DFT results

compound  symmetry  theory  ρ [g cm⁻³]  energy above the convex hull of competing phases [meV atom⁻¹]
modified pyrochlore RbNiCrF6  Imma  r²SCAN+U  3.86  -14